{"formula": "bare (110) face of molybdenum", "case": "reaction Mo(MeCp)(CO)2(NO) → O* + C8H7MoNO2* (Mo(MeCp)(CO)2(NO) = dicarbonyl(methylcyclopentadienyl)(nitrosyl)molybdenum) at a full inhibitor layer of butanethiol (bound by BuSH → C4H9S* + ½ H2; 5.9 per nm²), lateral cell area 1.54 nm², under 10 Pa of gas", "xc": "transition-state theory on rev-vdW-DF2//r²SCAN+rVV10", "remark": "not checked against measurements; from a constrained structure, not a true saddle; the final products' energy is unknown; the top may be a constrained point on the way into the layer; with estimated vibrations", "log10 of the site-normalised net rate (s⁻¹) at 150 °C, parallel reactions not considered": -48.5, "log10 of the site-normalised net rate (s⁻¹) at 250 °C, parallel reactions not considered": -40.0, "log10 of the site-normalised net rate (s⁻¹) at 350 °C, parallel reactions not considered": -34.2}
{"formula": "amorphous TiO2 surface with an OH density of 4.1 nm⁻²", "case": "reaction C6H11* + H2 → C6H12 + H* at a full inhibitor layer of 3-hexyne (bound by hexyne + H* → C6H11*; 2.7 per nm²), lateral cell area 1.46 nm², under 10 Pa of gas", "xc": "transition-state theory on HSE06-D3(BJ)//r²SCAN+rVV10", "remark": "r2SCAN+rVV10 missed its lab check on layers' densities and losses; one patch of a glass that a learned potential made; the loss may only thin the layer; with estimated vibrations", "log10 of the site-normalised net rate (s⁻¹) at 150 °C, parallel reactions not considered": -35.3, "log10 of the site-normalised net rate (s⁻¹) at 250 °C, parallel reactions not considered": -28.1, "log10 of the site-normalised net rate (s⁻¹) at 350 °C, parallel reactions not considered": -23.3, "log10 of the site-normalised net rate (s⁻¹) at 450 °C, parallel reactions not considered": -19.7}
{"formula": "a-SiO2 with 4.1 F/nm²", "case": "reaction MoCl5 → MoCl4* + Cl* (opening one of the surface's Si-O bonds), lateral cell area 1.45 nm², under 10 Pa of gas", "xc": "transition-state theory on rev-vdW-DF2//r²SCAN+rVV10", "remark": "this method missed its lab check on sticking probabilities; one patch of a glass that a learned potential made; the product can fall back, so it assumes a further step that takes 1 s; the slab has a lower form; with estimated vibrations", "log10 of the site-normalised net rate (s⁻¹) at 150 °C, parallel reactions not considered": -10.7, "log10 of the site-normalised net rate (s⁻¹) at 250 °C, parallel reactions not considered": -11.0, "log10 of the site-normalised net rate (s⁻¹) at 350 °C, parallel reactions not considered": -11.6, "log10 of the site-normalised net rate (s⁻¹) at 450 °C, parallel reactions not considered": -11.9}
{"formula": "hydroxylated ZrO2(-111) in the monoclinic phase, with 4.5 bridging OH/nm²", "case": "reaction butanal → C4H7O* + H* (as an enolate), lateral cell area 1.33 nm², under 10 Pa of gas", "xc": "transition-state theory on optB88-vdW//r²SCAN+rVV10", "remark": "r2SCAN+rVV10 missed its lab check on sticking probabilities; a by-product's leaving isn't counted; includes a rearrangement of the surface; the product can fall back, so it assumes a further step that takes 1 s; with estimated vibrations", "log10 of the site-normalised net rate (s⁻¹) at 150 °C, parallel reactions not considered": -5.4, "log10 of the site-normalised net rate (s⁻¹) at 250 °C, parallel reactions not considered": -7.0, "log10 of the site-normalised net rate (s⁻¹) at 350 °C, parallel reactions not considered": -8.3, "log10 of the site-normalised net rate (s⁻¹) at 450 °C, parallel reactions not considered": -9.1}
{"formula": "amorphous Si3N4 with 4.3×10¹⁴ cm⁻² NH2 and 4.3×10¹⁴ cm⁻² NH", "case": "reaction C2H2N3* + H2 → triazole + H* at a full inhibitor layer of 1,2,4-triazole (bound by triazole + NH2* → C2H2N3* + NH3; 3.4 per nm²), lateral cell area 1.16 nm², under 10 Pa of gas", "xc": "transition-state theory on optB88-vdW//r²SCAN+rVV10", "remark": "r2SCAN+rVV10 missed its lab check on layers' densities and losses; its edge-sharing tetrahedra may be unusually reactive; one patch of a glass that a learned potential made; the loss may only thin the layer; the slab has a lower form", "log10 of the site-normalised net rate (s⁻¹) at 150 °C, parallel reactions not considered": -28.5, "log10 of the site-normalised net rate (s⁻¹) at 250 °C, parallel reactions not considered": -22.2, "log10 of the site-normalised net rate (s⁻¹) at 350 °C, parallel reactions not considered": -17.9, "log10 of the site-normalised net rate (s⁻¹) at 450 °C, parallel reactions not considered": -14.8}
{"formula": "clean TiN (100) facet", "case": "reaction Ru(dmbd)(CO)3 → Ru(dmbd)(CO)2* + CO* (Ru(dmbd)(CO)3 = tricarbonyl(2,3-dimethylbutadiene)ruthenium) at a full inhibitor layer of acetylacetone (enol) (bound by Hacac → C5H7O2* + ½ H2; 3.4 per nm²), less one molecule per cell,, lateral cell area 1.78 nm², under 10 Pa of gas", "xc": "transition-state theory on rev-vdW-DF2//r²SCAN+rVV10", "remark": "not checked against measurements; its electronic state is in doubt; the product can fall back, so it assumes a further step that takes 1 s; with estimated vibrations", "log10 of the site-normalised net rate (s⁻¹) at 150 °C, parallel reactions not considered": -16.8, "log10 of the site-normalised net rate (s⁻¹) at 250 °C, parallel reactions not considered": -16.5, "log10 of the site-normalised net rate (s⁻¹) at 350 °C, parallel reactions not considered": -16.5}
{"formula": "amorphous Al2O3 surface with an OH density of 7.2 nm⁻²", "case": "reaction O-H* + MoO2Cl2 → O-MoO2Cl* + HCl at a full inhibitor layer of isopropanol (bound by iPrOH + OH* → C3H7O* + H2O; 3.6 per nm²), less one molecule per cell,, lateral cell area 1.11 nm², under 10 Pa of gas", "xc": "transition-state theory on r²SCAN+rVV10", "remark": "not checked against measurements; one patch of a glass that a learned potential made; the slab has a lower form; with estimated vibrations", "log10 of the site-normalised net rate (s⁻¹) at 250 °C, parallel reactions not considered": 0.9, "log10 of the site-normalised net rate (s⁻¹) at 400 °C, parallel reactions not considered": 0.5, "log10 of the site-normalised net rate (s⁻¹) at 550 °C, parallel reactions not considered": 0.3}
{"formula": "bare (0001) face of ruthenium", "case": "reaction HfI4 → HfI4* (between the inhibitors) at a full inhibitor layer of ethanol (bound by EtOH → C2H5O* + ½ H2; 5.7 per nm²), less one molecule per cell,, lateral cell area 1.57 nm², under 10 Pa of gas", "xc": "transition-state theory on r²SCAN+rVV10", "remark": "not checked against measurements; from a constrained structure, not a true saddle; the inhibitors move aside, over an unknown barrier; the top may be a constrained point on the way into the layer; with estimated vibrations", "log10 of the site-normalised net rate (s⁻¹) at 150 °C, parallel reactions not considered": 2.5, "log10 of the site-normalised net rate (s⁻¹) at 250 °C, parallel reactions not considered": 1.7, "log10 of the site-normalised net rate (s⁻¹) at 350 °C, parallel reactions not considered": 1.1}
{"formula": "4H-SiC(0001) surface with one OH group bonded to each topmost Si", "case": "reaction O-H* + MoF6 → O-MoF5* + HF, lateral cell area 0.98 nm², under 10 Pa of gas", "xc": "transition-state theory on HSE06-D3(BJ)//r²SCAN+rVV10", "remark": "r2SCAN+rVV10 missed its lab check on sticking probabilities; a higher saddle may lie on the way; an electron probably moves on adsorption; its electronic state is in doubt; on the hexagonally stacked one of this polytype's two terraces", "log10 of the site-normalised net rate (s⁻¹) at 150 °C, parallel reactions not considered": -0.3, "log10 of the site-normalised net rate (s⁻¹) at 250 °C, parallel reactions not considered": -0.5, "log10 of the site-normalised net rate (s⁻¹) at 350 °C, parallel reactions not considered": -0.5, "log10 of the site-normalised net rate (s⁻¹) at 450 °C, parallel reactions not considered": -0.5}
{"formula": "amorphous HfO2 with 6.7 OH per nm²", "case": "reaction HCOOH → O2CH* + H* (by O-H scission), 1.19 nm² cell, gas at 10 Pa", "xc": "transition-state theory on HSE06-D3(BJ)//r²SCAN+rVV10", "remark": "r2SCAN+rVV10 missed its lab check on sticking probabilities; one patch of a glass that a learned potential made; other bonds change too; the product can fall back, so it assumes a further step that takes 1 s; the saddle may be that of another motion; with estimated vibrations", "log10 of the site-normalised net rate (s⁻¹) at 150 °C, parallel reactions not considered": 2.5, "log10 of the site-normalised net rate (s⁻¹) at 250 °C, parallel reactions not considered": 0.2, "log10 of the site-normalised net rate (s⁻¹) at 350 °C, parallel reactions not considered": -2.0, "log10 of the site-normalised net rate (s⁻¹) at 450 °C, parallel reactions not considered": -3.6}
{"formula": "bare Cu(111)", "case": "reaction RuO4 → RuO3* + O* at a full inhibitor layer of butanoic acid (bound by nPrCOOH → C4H7O2* + ½ H2; 6.1 per nm²), less one molecule per cell,, 1.48 nm² cell, gas at 10 Pa", "xc": "transition-state theory on r²SCAN+rVV10", "remark": "not checked against measurements; from a constrained structure, not a true saddle; the adsorbed precursor is ionized, so this holds only at about one per cell; the inhibitors move aside, over an unknown barrier; the rate leaves out the wait in a deeper state, so may be far too fast; the top may be a constrained point on the way into the layer; with estimated vibrations", "log10 of the site-normalised net rate (s⁻¹) at 150 °C, parallel reactions not considered": 4.3, "log10 of the site-normalised net rate (s⁻¹) at 250 °C, parallel reactions not considered": 4.3, "log10 of the site-normalised net rate (s⁻¹) at 350 °C, parallel reactions not considered": 4.2}
{"formula": "bare W(110)", "case": "reaction HfCl4 → HfCl3* + Cl* at a full inhibitor layer of trimethylamine (bound by NMe3 → C3H8N* + ½ H2; 3.4 per nm²), less one molecule per cell,, 1.48 nm² cell, gas at 10 Pa", "xc": "transition-state theory on rev-vdW-DF2//r²SCAN+rVV10", "remark": "not checked against measurements; the inhibitors move aside, over an unknown barrier; the product can fall back, so it assumes a further step that takes 1 s; with estimated vibrations", "log10 of the site-normalised net rate (s⁻¹) at 150 °C, parallel reactions not considered": 2.5, "log10 of the site-normalised net rate (s⁻¹) at 250 °C, parallel reactions not considered": -0.6, "log10 of the site-normalised net rate (s⁻¹) at 350 °C, parallel reactions not considered": -2.8}
{"formula": "(OH + H)/Si(100)-(2×1) (1 OH and 1 H per dimer, all OH on the same side of the row)", "case": "reaction O-H* + Ru(EtCp)2 → O-Ru(EtCp)* + EtCpH (Ru(EtCp)2 = bis(ethylcyclopentadienyl)ruthenium) at a full inhibitor layer of (dimethylamino)trimethylsilane (bound by SiMe3(NMe2) + H* → SiC3H9* + C2H7N; 3.4 per nm²), less one molecule per cell,, lateral cell area 1.18 nm², under 10 Pa of gas", "xc": "transition-state theory on HSE06-D3(BJ)//r²SCAN+rVV10", "remark": "not checked against measurements; a higher saddle may lie on the way; a spectator ligand has slipped on or left its metal; an unconfirmed saddle; the separated products may be too high; with estimated vibrations", "log10 of the site-normalised net rate (s⁻¹) at 150 °C, parallel reactions not considered": -41.9, "log10 of the site-normalised net rate (s⁻¹) at 250 °C, parallel reactions not considered": -34.6, "log10 of the site-normalised net rate (s⁻¹) at 350 °C, parallel reactions not considered": -29.5}
{"formula": "clean C54-TiSi2(001)", "case": "reaction Hf(NMe2)4 → Hf(NMe2)3* + NMe2* (Hf(NMe2)4 = tetrakis(dimethylamido)hafnium) at a full inhibitor layer of trimethoxy(propyl)silane (bound by Si(nPr)(OMe)3 → SiC5H13O2* + CH3O*; 1.3 per nm²), less one molecule per cell,, lateral cell area 1.57 nm², under 10 Pa of gas", "xc": "transition-state theory on r²SCAN+rVV10", "remark": "not checked against measurements; the product can fall back, so it assumes a further step that takes 1 s; the slab has a lower form; with estimated vibrations", "log10 of the site-normalised net rate (s⁻¹) at 150 °C, parallel reactions not considered": -2.5, "log10 of the site-normalised net rate (s⁻¹) at 250 °C, parallel reactions not considered": -1.7, "log10 of the site-normalised net rate (s⁻¹) at 350 °C, parallel reactions not considered": -1.2}
{"formula": "2×1 reconstruction of the Si0.5Ge0.5 (100) surface terminated with one hydrogen per dimerized atom", "case": "reaction Ge-H* + Ge2H6 → Ge-GeH2(GeH3)* + H2, lateral cell area 1.22 nm², under 10 Pa of gas", "xc": "transition-state theory on r²SCAN+rVV10", "remark": "this method missed its lab check on sticking probabilities; a lower path may exist; one random arrangement of the alloy", "log10 of the site-normalised net rate (s⁻¹) at 150 °C, parallel reactions not considered": -19.2, "log10 of the site-normalised net rate (s⁻¹) at 250 °C, parallel reactions not considered": -15.4, "log10 of the site-normalised net rate (s⁻¹) at 350 °C, parallel reactions not considered": -12.8, "log10 of the site-normalised net rate (s⁻¹) at 450 °C, parallel reactions not considered": -10.9}
{"formula": "bare tetragonal W2N(001), of the β-Mo2N type", "case": "reaction RuO4 → RuO3* + O*, lateral cell area 1.46 nm², under 10 Pa of gas", "xc": "transition-state theory on optB88-vdW//r²SCAN+rVV10", "remark": "r2SCAN+rVV10 missed its lab check on sticking probabilities; a higher saddle may lie on the way; a structure isn't fully relaxed; its electronic state is in doubt; other bonds change too; the product can fall back, so it assumes a further step that takes 1 s; the product is barely a minimum; the saddle may be that of another motion; the slab has a lower form", "log10 of the site-normalised net rate (s⁻¹) at 150 °C, parallel reactions not considered": -9.0, "log10 of the site-normalised net rate (s⁻¹) at 250 °C, parallel reactions not considered": -7.1, "log10 of the site-normalised net rate (s⁻¹) at 350 °C, parallel reactions not considered": -5.8, "log10 of the site-normalised net rate (s⁻¹) at 450 °C, parallel reactions not considered": -4.8}